Computed values

According to r2SCAN, niobium germanium carbide MAX phase [P6₃/mmc] has a bulk modulus of 206 GPa.
According to r2SCAN, MoPt₃ [C2/m] has a bulk modulus of 288 GPa.
According to r2SCAN+rVV10, TaMo₂Te₅I [Pmmn] has a bulk modulus of 39 GPa.
At the LDA level, Rh₃Sn₄Sb₃O₂₀ [Cmm2] shows a bulk modulus of 226 GPa.
At the r2SCAN level, Sr8MgAl3Nb4O24 [P4/m] shows a bulk modulus of 170 GPa.
At the r2SCAN level, Mg₂Ni₃Ge [R3̄m] shows a bulk modulus of 132 GPa.
At the r2SCAN level, NiZrTe₂ [P3̄m1] shows a bulk modulus of 92 GPa.
At the r2SCAN level, WMo₂B₃ [Cmcm] shows a bulk modulus of 336 GPa.
According to r2SCAN, Ca₃SbN [Cmcm] has a bulk modulus of 53 GPa.
According to r2SCAN+rVV10, Zn₃PbSn₂P₆ [Fdd2] has a bulk modulus of 73 GPa.
According to r2SCAN, Ti₄GaGe₃Sb₃Te [Pm] has a bulk modulus of 99 GPa.
According to r2SCAN+rVV10, SrGeTe2 [R-3m] has a bulk modulus of 44 GPa.
According to r2SCAN+rVV10, Sn₃O₄F₄ [Pbcn] has a bulk modulus of 70 GPa.
According to r2SCAN, NaPbNi₂Te₂ [P6₃/mmc] has a bulk modulus of 51 GPa.
According to r2SCAN+rVV10, CsNiAl₂Si [P4/nmm] has a bulk modulus of 30 GPa.
According to r2SCAN+U, distrontium cuprate [Immm] has a bulk modulus of 108 GPa.